Crystal & System & Method & Remark & Shortest N-Si bond distance [Å] & Largest bond length d(N–Si) [Å] & N–Al bond length to the adsorbate [Å] \\
\hline
adsorbate-free β-Si3N4(0001) & surface N atom (bonded to 2 Si, and to Al of the adsorbate; 0.3 Å below the adsorbate-free surface's top heavy atom) beside intact adsorbed AlMe2(OiPr), adsorbed at a surface density of 0.67 × 10¹⁴ per cm² & r2SCAN+rVV10 & the surface is metastable, as it has a lower form; at best metastable, as a reacted form is lower & 1.69 & 1.71 & 1.80 \\